Compound & Functional & Remark & VBO (bottom layer − the top layer) [eV] \\
\hline
CdCl2 on GaGeTe & r2SCAN+rVV10 with HSE06 band edges & this method failed a lab check: barrier for holes & 3.61 \\
bilayer with LaOCl on top of BiOBr & r2SCAN+rVV10 with HSE06 band edges & this method failed a lab check: barrier for holes & 0.125 \\